Simulation summary

Formula; Space group; System; Functional; Remark; Result
monoclinic HfO2; P21/c; Cr on Hf's site, in its lowest form at each charge; DD-r2SCAN; "the supercell may bias an open shell's anisotropy; not checked against measurements"; "dE_f/dε for biaxial strain in the (001) plane, tension positive, q = 0 191 meV/%; strain coefficient of the formation energy for uniaxial stress along [100], tension positive, charge state q = 0 29 meV/%"
InGaZnO4; P2/m; W on In's site next to interstitial F, with its cations ordered, in its lowest form at each charge; DD-r2SCAN; "the supercell may bias an open shell's anisotropy; not checked against measurements"; "linear strain dependence of the formation energy under in-plane biaxial tension on (001), defect charge +1, Fermi level pinned at the valence band edge 13 meV/%; rate of change of formation energy with axial tensile strain, stress applied along [100] only, charge +1, electron chemical potential at the valence band maximum -12 meV/%"
alpha-quartz O2Si; -; silicon-site iridium, lowest-energy configuration for each charge state; DD-r2SCAN; "the supercell may bias an open shell's anisotropy; not checked against measurements"; "linear strain dependence of the formation energy under in-plane biaxial tension on (001), defect charge -1, Fermi level pinned at the valence band edge 6 meV/%; lowest slope of formation energy vs. tensile strain among defect orientations, uniaxial stress along [100], charge -1, Fermi level at the valence band maximum -47 meV/%; strain coefficient of the formation energy (tension positive) for uniaxial loading along [100] with free lateral relaxation, most positive over orientations, charge -1, Fermi level at E_V 30 meV/%"
monoclinic O2Zr; -; zirconium-site germanium, lowest-energy configuration for each charge state; DD-r2SCAN; "the supercell may bias an open shell's anisotropy; not checked against measurements"; "linear strain dependence of the formation energy under in-plane biaxial tension on (001), defect charge +1, Fermi level pinned at the valence band edge 197 meV/%; rate of change of formation energy with axial tensile strain, stress applied along [100] only, charge +1, electron chemical potential at the valence band maximum 74 meV/%"
β-Ga2O3; C2/m; Mg on Ga's site, in its lowest form at each charge; DD-r2SCAN; "the supercell may bias an open shell's anisotropy; not checked against measurements"; "linear strain dependence of the formation energy under in-plane biaxial tension on (001), defect charge +1, Fermi level pinned at the valence band edge -127 meV/%; rate of change of formation energy with axial tensile strain, stress applied along [100] only, charge +1, electron chemical potential at the valence band maximum -44 meV/%"
monoclinic HfO4Zr; Pc, #7; hafnium-site manganese, ordered alloy, ground-state structure in each charge state; HSE06; "the supercell may bias an open shell's anisotropy; not checked against measurements"; "linear strain dependence of the formation energy under in-plane biaxial tension on (001), defect charge -2, Fermi level pinned at the valence band edge -60 meV/%; rate of change of formation energy with axial tensile strain, stress applied along [100] only, charge -2, electron chemical potential at the valence band maximum 23 meV/%"
α-Al2O3; -; oxygen-site nitrogen neighboring the aluminum vacancy, lowest-energy configuration for each charge state; DD-r2SCAN; "the supercell may bias an open shell's anisotropy; not checked against measurements"; "linear strain dependence of the formation energy under in-plane biaxial tension on (001), defect charge -3, Fermi level pinned at the valence band edge -431 meV/%; lowest slope of formation energy vs. tensile strain among defect orientations, uniaxial stress along [100], charge -3, Fermi level at the valence band maximum -159 meV/%; strain coefficient of the formation energy (tension positive) for uniaxial loading along [100] with free lateral relaxation, most positive over orientations, charge -3, Fermi level at E_V -142 meV/%"
beta-Si3N4; P63/m; interstitial Pt, in its lowest form at each charge; HSE06; "the supercell may bias an open shell's anisotropy; not checked against measurements"; "linear strain dependence of the formation energy under in-plane biaxial tension on (001), defect charge +1, Fermi level pinned at the valence band edge -108 meV/%; lowest slope of formation energy vs. tensile strain among defect orientations, uniaxial stress along [100], charge +1, Fermi level at the valence band maximum -104 meV/%; strain coefficient of the formation energy (tension positive) for uniaxial loading along [100] with free lateral relaxation, most positive over orientations, charge +1, Fermi level at E_V 51 meV/%"